Simulation summary

compound & symmetry & system & functional & remark & result \\
\hline
Hf$_{0.5}$Zr$_{0.5}$O$_2$ (polar orthorhombic, No. 29) doped with Lu and Nb on 12.5% and 12.5% of the cation sites respectively & - & zero pressure, single Hf$_{12}$Zr$_{12}$Lu$_4$Nb$_4$O$_{64}$ SQS realization, uniform (no nucleation or domain walls) switching through the tetragonal phase & r2SCAN+rVV10 & this method missed its lab check; real films switch at far lower fields & intrinsic coercive field from the path's steepest slope (forward) 10.7 MV/cm; intrinsic coercive field from the path's steepest slope (backward) 11.9 MV/cm \\
amorphous SiO2 with 4.1 OH per nm² & - & band of the Hf-N stretch of N bonded to two C and Hf (mixed with the skeletal bend at N bonded to two C and Hf; the lower in wavenumber of 2 such; 2 modes per cell) at the reacting site before the step O-H* + O-Hf(NEtMe)3* → (O)2Hf(NEtMe)2* + HNEtMe (earlier: Hf(NEtMe)4 binds at O-H and loses NEtMe as HNEtMe), 1.5 nm² cell & rev-vdW-DF2 & such values missed their lab check in r2SCAN+rVV10; one small patch, and a learned potential made the glass & harmonic wavenumber (intensity-weighted mean) 501 cm-1 \\
one P atom replacing one Al atom 2.9 Å under the Al-terminated (100) face of NiAl & - & - & BEEF-vdW on rescaled rev-vdW-DF2 geometries & the same calculation in rev-vdW-DF2 missed its lab check on pure metals; reference state: run without spin, though it may be magnetic & segregation energy (from the like site 5.7 Å deep, negative if this site is favored) 0.10 eV \\
polar orthorhombic (Pca21) Hf0.5Zr0.5O2 with Mg on 6.25% of the cation sites and compensating vacancies on 3.12% of the O sites & - & stress-free, one quasi-random Hf15Zr15Mg2O62 cell & HSE06 hybrid DFT & not checked against measurements & lattice constant a 5.228 Å; lattice constant b 5.051 Å; lattice constant c 5.085 Å \\
the C54 TiSi2(001) / 11.9 Cl atoms per nm² / C54 TiSi2(001) junction & - & listed from the bottom up, close-packed rows parallel, with a the shortest axis and c the longest & DFT (PBEsol) & the same calculation in r2SCAN missed its lab check; an idealized interface; a lower structure may exist & work of separation (at the weakest cut) 0.27 J/m² \\
InGaZnO4 & P2/m & Mg on Zn's site next to interstitial O, Ga and Zn ordered in rows, charge +2, C1 symmetry, atom: the defect's Mg, with 6 O as neighbours & r2SCAN meta-GGA & - & single-atom (Einstein) wavenumber (stiffest axis, with all other atoms held) 470 cm-1; single-atom (Einstein) wavenumber (middle axis, with all other atoms held) 437 cm-1; single-atom (Einstein) wavenumber (softest axis, with all other atoms held) 363 cm-1 \\
a-HfO$_2$ (6.7 OH/nm²) & - & reaction [I]* + Hf(NMe2)4 → NMe2* + [I]Hf(NMe2)3 (Hf(NMe2)4 = tetrakis(dimethylamido)hafnium) at a full inhibitor layer of iodoethane (bound by EtI → C2H5* + I*; 1.7 per nm²), less one molecule per cell,, at a gas pressure of 10 Pa, in a 1.19 nm² simulation cell & transition-state theory on rev-vdW-DF2//r2SCAN+rVV10 & not checked against measurements; from a constrained structure, not a true saddle; in the adsorbed product the ligand only bridges to the surface; one patch of a glass that a learned potential made; other bonds change too; the constraint may raise the top; the separated products may be too high; with estimated vibrations & log10 of the net rate per site in s⁻¹, ignoring competing reactions (150 °C) -5.8; log10 of the net rate per site in s⁻¹, ignoring competing reactions (250 °C) -5.9; log10 of the net rate per site in s⁻¹, ignoring competing reactions (350 °C) -5.8 \\
rutile cell of 8 TiO$_2$ formula units in which 1 Ba and 2 Ta occupy Ti sites & - & minimum-energy arrangement among those tried, cell and ions relaxed to zero stress, Cm, a ≤ b along the undistorted rutile axes, single-domain state, fixed cell, 0 K & r2SCAN+rVV10 with PBEsol's Born charges and ε∞ & this method missed its lab check; the rutile cell is probably only metastable; the rutile cell is partly reconstructed; undoped rutile TiO2 comes out much too soft & lowest principal static permittivity 10.2; middle principal static permittivity 29.7; highest principal static permittivity 34.2 \\
single Ru adatom on Ru(0001), with a quarter layer of O in hcp hollows (2×2) & - & surface reaction allowed & r2SCAN+rVV10 & this method missed its lab check; it reacts with the surface, and a lower structure may well be missing; the slab's magnetism may be an artefact & binding energy against the free atom (positive if bound) 4.26 eV \\
the reaction CCHC* → CHC* + C* on Rh(111) precovered with 4.0 CO per nm² & - & 1.01 nm² cell & harmonic transition-state theory on RPBE//rev-vdW-DF2 & - & log10 of the forward rate constant in s⁻¹ (200 °C) -0.2; log10 of the forward rate constant in s⁻¹ (300 °C) 2.2; log10 of the forward rate constant in s⁻¹ (400 °C) 4.0; log10 of the backward rate constant in s⁻¹ (300 °C, per site at unit coverages) 4.3 \\
gas-phase dissociative ionization e⁻ + GeMe3Cl → GeMe3 + Cl⁺ + 2 e⁻ & - & - & r2SCAN-D4//ωB97X-D3(BJ) & not checked against measurements & thermochemical threshold energy at 0 K 17.46 eV \\
the asymmetric 91° grain boundary (9 -1 2)/(0 1 -5) in C11b MoSi2 & - & - & PBEsol + Landauer transport & the same calculation in r2SCAN missed its lab check on pure metals' clean boundaries; sensitive to the cell, as the crystal has few channels & specific resistance 18.9 fΩ m²; mean electron reflection probability (incident from the (9 -1 2) grain) 68.7 %; mean electron reflection probability (incident from the (0 1 -5) grain) 75.1 %; Landauer conductance per area 0.03804 ×10¹⁵ S/m² \\
Si(111), with one H on each top Si atom & - & etch step (*Si)3Si• + CH2F2(g) → (*Si)3SiF + CH2F(g) (the dangling bond taking F from CH2F2), 1.15 nm² cell & rev-vdW-DF2//r2SCAN+rVV10 & r2SCAN+rVV10 missed its lab check on barriers; semilocal DFT tends to lower or remove radicals' barriers & activation barrier (from the adsorbed state) 0.80 eV; transition-state energy (relative to the separated reactants) 0.63 eV; reverse barrier (from the adsorbed products) 1.27 eV; overall barrier (largest rise from any state to a later one, desorption included) 0.80 eV \\
the reaction CO2* → CO* + O* on Mo(110) precovered with 10.7 O per nm² & - & 1.12 nm² cell & harmonic transition-state theory on rev-vdW-DF2 & this method missed its lab check on clean surfaces' barriers; the layer has a lower arrangement that the search missed & log10 of the forward rate constant in s⁻¹ (200 °C) 11.4; log10 of the forward rate constant in s⁻¹ (300 °C) 11.7; log10 of the forward rate constant in s⁻¹ (400 °C) 11.9; log10 of the backward rate constant in s⁻¹ (300 °C, per site at unit coverages) -5.0 \\
reaction Al(hfac)I2* → AlI2* + hfac* on Al-terminated θ-CuAl2(001) & - & hfac: hexafluoroacetylacetonate & harmonic transition-state theory on RPBE//rev-vdW-DF2 & an adsorbate has partly split & log10 of the forward rate constant in s⁻¹ (200 °C) 6.9; log10 of the forward rate constant in s⁻¹ (300 °C) 8.0; log10 of the forward rate constant in s⁻¹ (400 °C) 8.7 \\
bare Al(111) & - & Cl atom (in Cl2MoO; bonded to Mo) of the adsorbed product of the step MoO2Cl2 → MoOCl2* + O*, coverage 0.91 per nm² & r2SCAN on r2SCAN+rVV10 geometries & the product may have lower forms & Bader charge of Cl (ground state) -0.61 e; Bader charge of Cl (with the core hole, counting its charge) -0.04 e; adsorbate's gain of Bader electrons with the core hole (which overstates the charge transfer) 0.70 \\
amorphous Al2O3 with 7.2 F per nm² & - & surface Al atom (bonded to F and 3 O; 1.6 Å below the adsorbate-free surface's top heavy atom) beside intact adsorbed NH3, coverage 0.90 per nm² & r2SCAN ΔSCF on r2SCAN+rVV10 geometries & its lab check passed, but had no case like this; one small patch, and a learned potential made the glass; the surface is metastable, as it has a lower form; its calibration, in a metal, may not carry over; a bond of the surface opens & core-level Al 2p3/2 binding energy (from the vacuum level of the adsorbate-free surface, calibrated to one measured line) 81.08 eV \\
H at an interstitial site in amorphous In-Ga-Zn oxide (In:Ga:Zn = 5:1:6 at. ratio) & - & 162-atom supercell, sample 6 & HISS + transition-state theory with r2SCAN prefactors & a learned potential made the glass; the activation energy is too high, to judge by measurements & log10 of the defect's diffusivity in cm²/s (charge +1, at 100 °C) -16.8; log10 of the defect's diffusivity in cm²/s (charge +1, at 200 °C) -13.4; log10 of the defect's diffusivity in cm²/s (charge +1, at 300 °C) -11.2; log10 of the defect's diffusivity in cm²/s (charge +1, at 400 °C) -9.7 \\
Σ3 (55-1)/(117)[1-10] asymmetric tilt grain boundary in rock-salt TiN & - & - & PBEsol + Landauer transport & the same calculation in r2SCAN missed its lab check on pure metals' clean boundaries; a lower structure may exist & specific resistance 1.58 fΩ m²; mean electron reflection probability (incident from the (55-1) grain) 67.2 %; mean electron reflection probability (incident from the (117) grain) 64.1 %; Landauer conductance per area 0.4153 ×10¹⁵ S/m² \\
2H-WS$_2$ (P63/mmc) containing 2.3×10²¹ cm⁻³ substitutional Ta_W defects (12.5% of W sites) & - & bulk layered compound, periodic impurities in the neutral charge state, lattice vectors from r2SCAN+rVV10 before doping, SOC off & HSE06 on r2SCAN+rVV10 geometries & not checked against measurements & Fermi level below the valence band edge (undoped host with as many holes in jellium) 0.773 eV \\
gas-phase reaction InEt2(hmds) → InHEt(hmds) + C2H4 & - & hmds: bis(trimethylsilyl)amido & transition-state theory on r2SCAN-D4//PBE0-D3(BJ) & not checked against measurements & log10 of the high-pressure rate constant in s⁻¹ (200 °C) -5.7; log10 of the high-pressure rate constant in s⁻¹ (300 °C) -2.4; log10 of the high-pressure rate constant in s⁻¹ (400 °C) -0.1 \\
Li$_4$Ba$_3$Bi$_4$ & Immm & crystal structure from r²SCAN, cell edges a, b, c in order of increasing length & LAK & without dispersion, so weakly bound layers or chains may lie too far apart & mean Fermi velocity 4.19 ×10⁵ m/s \\
gaseous In(hfac) & - & hfac: hexafluoroacetylacetonato & PBE0-D3(BJ) & - & dipole moment 2.22 D; HOMO energy -7.64 eV; calculated HOMO-LUMO gap 5.02 eV; zero-point energy 174.1 kJ/mol; standard entropy at 298 K 491 J/(mol K); harmonic wavenumber of the strongest infrared band 1707 cm-1 \\
gaseous RuH⁺ & - & quintet, cation of: ruthenium monohydride & ωB97M-V//ωB97X-D3(BJ) & a ground state's spin is unsure & electronic energy of the triplet relative to the quintet -0.20 eV \\
an intermediate of the gas-phase ligand exchange TaF5 + TiCl4 → TaClF4 + TiCl3F & - & singlet, with both the old and the new bonds & ωB97X-D3(BJ) & - & Ti-F distance (bond that the reaction forms) 2.13 Å; Ti-F Mayer bond order (bond that the reaction forms) 0.32 \\
baddeleyite (ZrO$_2$) & - & Ti dopant on a Zr site, charge -2, spin 1, about C1 symmetry, nucleus: O with 3 Zr at 2.11 to 2.20 Å and 1 Ti at 2.26 Å, 2.26 Å from the atom with the most spin & r2SCAN on HSE06 geometries & - & quadrupole coupling eQVzz/h of ¹⁷O -0.51 MHz; net spin on the atom (in its Voronoi cell) 0.036 electrons \\
an isolated pair of neutral He and S atoms & - & lowest electronic state found, classical scattering by the repulsive part of the potential, by centre-of-mass energy & scalar-relativistic MP2 & not checked against measurements & momentum-transfer cross section (at 100 eV) 1.08 Å²; momentum-transfer cross section (at 300 eV) 0.519 Å²; momentum-transfer cross section (at 1000 eV) 0.166 Å²; momentum-transfer cross section (at 3000 eV) 0.0478 Å² \\
saddle point for the gas-phase GeH$_4$ + Zn(C$_2$H$_5$)$_2$ → GeH$_3$CH$_2$CH$_3$ + ZnH(C$_2$H$_5$) ligand-exchange reaction & - & singlet-state reaction & ωB97X-D3(BJ) & - & Zn-H distance (forming bond) 1.65 Å; Zn-H Mayer bond order (forming bond) 0.59 \\
β-Si$_3$N$_4$ & - & C dopant on a N site complexed with the N vacancy, charge +1, spin 1/2, on the N site with 3 Si at a mean 1.74 Å and the N site with 3 Si at a mean 1.74 Å, about C1 symmetry, nucleus: C with 3 Si at 1.82 to 1.85 Å, part of the defect and with the most spin & HSE06 hybrid DFT & this charge is never the stable one & principal ¹³C hyperfine value (smallest in size) -1.28 MHz; principal ¹³C hyperfine value (middle in size) -2.22 MHz; principal ¹³C hyperfine value (largest in size) 198 MHz; core-polarization part of the isotropic ¹³C hyperfine coupling -76.6 MHz \\
HfZrO$_4$ & Cmmm & Ge dopant on a Zr site & DD-RSH-CAM & - & distance from the Ge atom to its nearest neighbour, O (charge +2) 1.80 Å; displacement of the Ge atom from the lattice site (charge +2) 0.32 Å; distance from the Ge atom to its nearest neighbour, O (charge +1) 1.85 Å; displacement of the Ge atom from the lattice site (charge +1) 0.18 Å; distance from the Ge atom to its nearest neighbour, O (charge 0) 1.93 Å; displacement of the Ge atom from the lattice site (charge 0) 0.00 Å \\
F⁻-mediated splitting of Si(GeH$_3$)$_2$(OH)-GeH$_3$ (SiGe model cluster) at its Si–Ge bond under aqueous conditions & - & microsolvated by 3 extra waters, 1 mol/L etchant, associative route & PBE0-D3(BJ)/SMD//B3LYP-D4 & this method missed its lab check & Gibbs energy of the reactant complex relative to the separated reactants (25 °C) 17.7 kJ/mol; Gibbs energy of the first transition state relative to the separated reactants (Si-F forms, 25 °C) 53.8 kJ/mol; Gibbs energy of the first intermediate relative to the separated reactants (adduct, 25 °C) 38.0 kJ/mol; Gibbs energy of the second intermediate relative to the separated reactants (with the bond broken and a new group on the center, 25 °C) 48.9 kJ/mol; Gibbs energy of the third transition state relative to the separated reactants (H transfer, 25 °C) 45.7 kJ/mol; Gibbs energy of the product complex relative to the separated reactants (25 °C) -24.3 kJ/mol \\
interstitial W inside the layer in free-standing monolayer WSSe (Janus 2H) & - & - & r2SCAN+rVV10 & the same atoms are lower as another defect; such values missed their lab check & transition level above valence band (+1/0) 0.01 eV; transition level below conduction band (+1/0) 1.84 eV; transition level relative to the vacuum level (+1/0) -5.65 eV \\